AuF₅ (space group C2/c) | r²SCAN+rVV10 | magnetic moment: 0.08 μB per atom
Ca₅ZnGa₂ (space group I4/mcm) | r²SCAN | magnetic moment: 0.10 μB per atom
Eu₂SnBr₆ (space group R3̄m) | r²SCAN+rVV10 | magnetic moment: 1.55 μB per atom
MnFeAlSi (space group I4̄m2) | r²SCAN | magnetic moment: 0.00 μB per atom
CaLaN (space group P4/nmm) | r²SCAN+rVV10 | magnetic moment: 0.12 μB per atom
Cs3US4 (space group P2/c) | r²SCAN+rVV10 | magnetic moment: 0.00 μB per atom
LaSc8 (space group I4/mmm) | r²SCAN | magnetic moment: 0.00 μB per atom
AgSeBr₄ (space group C2/c) | r²SCAN+rVV10 | magnetic moment: 0.00 μB per atom
Sc₆MgZr₃ (space group P2₁/m) | r²SCAN | magnetic moment: 0.04 μB per atom
RbU(SO₄)₂ (space group P6₃/mmc) | r²SCAN+U | magnetic moment: 0.25 μB per atom
BaYbIr₂N₂ (space group P4̄m2) | r²SCAN | magnetic moment: 0.07 μB per atom
YHfAl (space group P4/nmm) | r²SCAN | magnetic moment: 0.00 μB per atom
LiPuClF₄ (space group C2/m) | r²SCAN | magnetic moment: 0.00 μB per atom
MnNbS₄ (space group P2/m) | r²SCAN+rVV10 | magnetic moment: 0.62 μB per atom
hexagonal Ni₃In | r²SCAN | magnetic moment: 0.00 μB per atom
Ag₂HfF₈ (space group P3̄m1) | r²SCAN | magnetic moment: 0.00 μB per atom